Simulation summary

compound  space group  system  functional  lattice thermal conductivity within one 100 nm grain (a) [W/(m K)]  lattice thermal conductivity within one 100 nm grain (b) [W/(m K)]  lattice thermal conductivity within one 100 nm grain (c) [W/(m K)]
marcasite-type osmium diphosphide  -  600 K  r2SCAN meta-GGA  9.7  10  11
Cd2OSe  #62  300 K  r2SCAN meta-GGA  0.80  1.5  0.81